Calculated properties

2H-SiC (P63mc, no. 186), (10-10) surface plane, slab thickness 13.4 Å, H-passivated
functional: GGA-PBE
γ (relative to bulk and molecular H2): -0.059 J/m²

diamond cubic Si (Fd-3m, no. 227), (111) surface plane, slab thickness 9.4 Å, H-passivated
functional: DFT-LDA
γ (relative to bulk and molecular H2): 0.010 J/m²

zinc blende SnGe, (110) surface plane, slab thickness 8.8 Å, H-passivated
functional: optB88-vdW
remark: doubtful: it includes the strain energy of another functional's geometry
γ (relative to bulk and molecular H2): 0.520 J/m²

zinc blende SiSn, (110) surface plane, slab thickness 6.4 Å, H-passivated
functional: SevenNet-l3i5 (machine-learned potential)
γ (relative to bulk and molecular H2): 0.535 J/m²

4H-Ge (P63/mmc), (0001) surface, 6.7 Å film, hydrogen-capped
functional: PW91
remark: doubtful: it includes the strain energy of another functional's geometry
γ (relative to bulk and molecular H2): 0.229 J/m²

wurtzite SiGe (P63mc, no. 186), (11-20) surface plane, slab thickness 7.9 Å, H-passivated
functional: MACE-MPA-0 (machine-learned potential)
γ (relative to bulk and molecular H2): 0.164 J/m²

cubic diamond (C), (111) surface plane, slab thickness 8.2 Å, H-passivated
functional: GGA-PBE
γ (relative to bulk and molecular H2): -1.051 J/m²